Calculated properties

Within LDA, LiLuTe2 [No. 164] is found to have an average volume per atom of 25 Å³ per atom.
LaNiBi [F-43m] was studied in LDA, where its average volume per atom equals 24 Å³ per atom.
Within r2SCAN, Ba2La2NaAgS6 [Amm2] is found to have an average volume per atom of 27 Å³ per atom.
LaAl2GaN4 [No. 25] was studied in r2SCAN (remark: without LO-TO splitting), where its top zone-centre optical mode equals 725 cm-1.
Within PET-MAD-S 1.6 (machine-learned potential), W2Ti2CuAl3 [No. 99] is found to have an enthalpy of formation of 0.0 eV atom⁻¹.
Within r2SCAN, Hf3TiO8 [Immm] is found to have an average volume per atom of 12 Å³ per atom.
FeMo2Mn [No. 216] was studied in AM05, where its enthalpy of formation equals 0.1 eV atom⁻¹.
Sc3HfZn4 [P4/mmm] was studied in r2SCAN, where its average volume per atom equals 18 Å³ per atom.
YIrCoSi2 [No. 119] (keeping the CaIrCoSi2 lattice) was studied in optPBE-vdW, where its electronic density of states near the Fermi level (within about 0.2 eV) equals 0.470 states/eV per atom.
PtSe2I6 [No. 2] was studied in HSE06+D3(BJ), where its enthalpy of formation equals -0.4 eV atom⁻¹.
Within r2SCAN, BaFeRhP2 [I-4m2] is found to have an enthalpy of formation of -0.9 eV atom⁻¹.
V3Se2 [I4/mmm] was studied in HSE06 (remark: doubtful: it includes the strain energy of another functional's geometry), where its enthalpy of formation equals -0.6 eV atom⁻¹.
Within r2SCAN, In3NPAs [No. 44] is found to have a bulk modulus B of 80 GPa.
Within PBEsol+SOC, Ti3CuZn2 [No. 123] (remark: doubtful) is found to have a magnetic moment per atom of 0.1 Bohr magnetons per atom.
Zn3Pt6CoNi2 [No. 12] was studied in HSE03, where its calculated bandgap equals 0.0 eV.
Sc3Ru2Cu [Cmmm] was studied in PBEsol, where its electronic density of states near the Fermi level (within about 0.2 eV) equals 0.436 states/eV per atom, its G_VRH equals 59.52 GPa, its VRH-averaged elastic modulus E equals 155.9 GPa, its orientationally averaged unscreened plasma frequency equals 4.330 eV, its ρ × λ (directional average) equals 13.90 10⁻¹⁶ Ω m² and its Poisson's ratio (Voigt–Reuss–Hill average) equals 0.309.
Within PET-OMat-S (machine-learned potential), Cd3Zn2S3Se2 [R3m] is found to have a G_VRH of 20.82 GPa, a VRH-averaged elastic modulus E of 55.30 GPa, a single-crystal elastic constant C11 of 85.96 GPa, a single-crystal elastic constant C12 of 38.93 GPa, a single-crystal elastic constant C13 of 34.05 GPa and a single-crystal elastic constant C33 of 96.58 GPa.
rock-salt SnAs [No. 225] was studied in HSE06, where its calculated bandgap equals 0.0 eV.
Within PET-OMat-S (machine-learned potential), PdAu2AgIn [No. 156] (remark: without LO-TO splitting) is found to have a top zone-centre optical mode of 154 cm-1.
Within PBEsol0, Tl2PdHgBr6 [No. 12] is found to have a calculated bandgap of 3.1 eV.
HfTiSi [P4/nmm] (+2.4% uniaxial strain along [110]) was studied in PBEsol (remark: without LO-TO splitting), where its top zone-centre optical mode equals 364 cm-1.
VMnRu2 [P4/mmm] was studied in PBEsol+DMFT, where its largest screened d-shell local moment in the paramagnetic phase equals 3.276 μ_B and its max. d-shell μ_inst equals 3.515 μ_B.
Within PBEsol, Cu4TiTe4 [No. 121] (+1.5% strain along the [110] axis, no transverse cell relaxation) (remark: doubtful) is found to have a static dielectric constant κ of 14.
Within TM, Sc3GeSe2 [No. 71] (+3% strain along the [100] axis, no transverse cell relaxation) is found to have a calculated bandgap of 0.0 eV.